Calculations on an Y$_2$LiNaSe$_4$(010) slab (space group C2/m, no. 12) (6.1 Å thick layer) with vdW-DF2 yield a calculated band gap of 1.1 eV.
Calculations on Ni$_8$PdPtCo$_2$ (space group Pm, no. 6) with DFT (PBE) yield a calculated band gap of 0.0 eV.
With DFT (PBEsol), we obtain for the (100) surface of ZrSiTe (space group P4/nmm) (14.9 Å film) a calculated band gap of 0.0 eV.
Calculations on an AlScN$_2$(110) slab (space group P4/mmm, no. 123) (4.3 Å thick layer) with DFT (PBE) yield a calculated band gap of 1.0 eV.
With BLYP, we obtain for Zn$_3$MgSi$_4$N$_8$ (space group P1, no. 1) a calculated band gap of 3.3 eV.
Calculations on a slab model of the (10-11) surface of TiO (~7 Å thick, outermost O replaced by Se) with DFT (PBEsol) yield a calculated band gap of 0.0 eV.
With HSE06@PBE, we obtain for MoW$_2$S$_3$Se$_3$ (space group Cm, no. 8) a calculated band gap of 1.3 eV.
With DFT (PBEsol), we obtain for a (11-20) film of AsP (about 9 Å thick, with Si for the outermost As) a calculated band gap of 0.0 eV.
With RPBE, we obtain for Sr2ZrTiO6 (space group I4/m) a calculated band gap of 2.7 eV.
With HSEsol, we obtain for a slab model of the (100) surface of AlKF$_4$ (thickness t ≈ 7 Å (ordered-cell indices), H substitution at the outermost F sites) a calculated band gap of 7.0 eV.
With r2SCAN+D3(BJ), we obtain for Tl$_2$O (space group R-3m, no. 166) a calculated band gap of 0.8 eV.
Calculations on AlGa$_2$As$_3$ (space group Pm, no. 6) with PW91 yield a calculated band gap of 0.9 eV.
With DFT (PBEsol), we obtain for ScLa2FeO6 (space group R-3) (remark: not the ground state; doubtful) a calculated band gap of 0.3 eV.
With optB88-vdW, we obtain for AlGa$_2$In$_3$P$_6$ (space group Pm, no. 6) a calculated band gap of 1.0 eV.
Calculations on the (11-20) surface of GeSiC2 (space group R3m) (9.5 Å film, hydrogen-capped) with HSE06@PBE yield a calculated band gap of 3.1 eV.
As measured, Sb2Se3 (Pnma) has a band gap of 1.15 eV. With HSE06 hybrid DFT, we obtain for Sb2Se3 (space group Pnma) (remark: doubtful: the k-points may have missed a band edge, or a crossing of bands) a calculated band gap of 1.3 eV.